Simulation summary

At the PBEsol level, cubic cesium germanium tribromide [Pm-3m, no. 221] (cell parameters taken from CsSnBr3) shows a mean electron effective mass of 0.18 m_e.

At the Stillinger-Weber (force field) level, trigonal Zn4S2SeTe [P3m1, no. 156] shows a volume of 22.9 Å³/atom.